Computed values

Compound	Space group	Theory	Theoretical band gap E_g [eV]
rhombohedral BaRhZn2	R3m, No. 160	hybrid DFT (HSE06)	0.00